DFT results

Compound  Space group  Case  Method  Result
TiWSi  Pnma  -  DFT (r2SCAN)  unit-cell edge length a 6.713 Å; unit-cell parameter b 3.362 Å; lattice constant c 8.060 Å; calculated density 9.484 g cm⁻³; mean nearest-neighbour distance 2.518 Å; min. internuclear distance 2.476 Å
Sn5Ge3Si4  P3m1  -  DFT (r2SCAN)  unit-cell edge length a 4.181 Å; lattice constant c 21.03 Å
Ge6Si5C  Pm  As(Ge) (site 2 of 6), on 1 of 12 sublattice sites  DFT (r2SCAN)  unit-cell edge length a 6.617 Å; unit-cell parameter b 3.846 Å; lattice constant c 9.278 Å; doped-site bond distance d_avg, averaged over the 4 nearest neighbours 2.430 Å; change in cell volume per atom 0.092 %
BaPbSn2O6  Pmm2  K substituting for Ba, 1 in 4  DFT (r2SCAN)  unit-cell edge length a 4.114 Å; unit-cell parameter b 8.208 Å; lattice constant c 4.111 Å; doped-site bond distance d_avg, averaged over the 12 nearest neighbours 2.964 Å; change in cell volume per atom -0.335 %